With HSE06+SOC, we obtain for orthorhombic Ba$_{3}$SiO in Imma a undoped Seebeck coefficient (a, 300 K) of -46 μV/K, a undoped Seebeck coefficient (a, 600 K) of -50 μV/K, a undoped Seebeck coefficient (a, 900 K) of -60 μV/K, a undoped Seebeck coefficient (b, 300 K) of -465 μV/K, a undoped Seebeck coefficient (b, 600 K) of -162 μV/K and a undoped Seebeck coefficient (b, 900 K) of -62 μV/K. Calculations on hexagonal La$_{2}$Au$_{3}$Ga$_{6}$ in P$\bar{6}$2m with r2SCAN yield a field gradient Vzz (Au) of 4.03 ×10²¹ V/m² and a field gradient's asymmetry (Au) of 0.61. With r2SCAN, we obtain for orthorhombic Ba$_{2}$MnHfTe$_{5}$ in Cmc2$_{1}$ a slowest magnon speed of 0.14 km/s. Calculations on tetragonal CaMnSi in P4/nmm with r²SCAN+SOC yield an orbital moments (spins along c, Mn) of 0.009 μB and an orbital moments (spins along a, Mn) of 0.010 μB. Calculations on trigonal Pb$_{3}$Mn$_{5}$V$_{2}$O$_{16}$ in P$\bar{3}$m1 with r²SCAN+SOC yield a magnetic anisotropy constant of -0.079 MJ/m³ and a magnetic anisotropy energy of -0.032 meV per magnetic atom. With HSE06+SOC, we obtain for monoclinic antimony telluride in C2/m a undoped Seebeck coefficient (best conducting, 600 K) of -5 μV/K, a undoped Seebeck coefficient (best conducting, 900 K) of -24 μV/K and a undoped Seebeck coefficient (second, 600 K) of 13 μV/K. With GW (G₀W₀@HSE06), we obtain for tetragonal Cu$_{2}$InGaSe$_{4}$ in I$\bar{4}$2m a computed least direct gap of 1.13 eV, a computed band gap with spin-orbit coupling of 1.09 eV and a computed least direct gap with spin-orbit coupling of 1.09 eV. Calculations on LaTaN3 in C2/m with r2SCAN yield a quadrupole coupling size (Ta) of 953 MHz and a highest NQR line (Ta) of 203 MHz.